Simulation summary

CCCHCCC on Mo(321) by rev-vdW-DF2 → smallest bond length between C of the adsorbate and Mo of the surface 2.00 Å, max. C-C bond length (adsorbate) 1.44 Å, C-H bond length of the adsorbed species 1.10 Å
TaCl4* + NH2* formation from Ta(NH2)Cl4* on the (10-11) plane of ε-TaN with a terminating N layer by rev-vdW-DF2 → d(Ta–N) at the transition state for the bond being cleaved 3.56 Å, magnitude of the imaginary frequency at the transition state in the rigid-slab approximation 108 cm⁻¹, Q_ads^TS (Bader, net) -0.91 e, zero-point vibrational energy correction to the forward reaction barrier -0.04 eV
clean Ru(0001) surface, band of the in-plane vibration of H bonded to three Ru (the higher in wavenumber of 2 such; one mode per cell) at the reacting site before the step Et* + H* → C2H6 (earlier: C2H6 dissociates at a bond to H), 1.0 nm² surface cell by r²SCAN+rVV10 (remark: such values missed their lab check in r2SCAN+rVV10) → harmonic frequency 908 cm⁻¹, harmonic vibrational frequency upon H-to-D isotopic substitution 643 cm⁻¹
IGZO (InGaZnO4) [P2/m], vacancy–vacancy defect pair (V_O–V_Zn), Ga and Zn ordered in rows, charge +1, spin 1/2, on the O site with 2 Ga and 2 Zn at a mean 1.99 Å, about C1 symmetry, nucleus: Ga with 4 O at 1.84 to 1.96 Å, 3.84 Å from the atom with the most spin by PBEsol on HSE06 geometries (remark: the sign means little, as η is near 1) → ⁶⁹Ga quadrupole coupling constant 17.9 MHz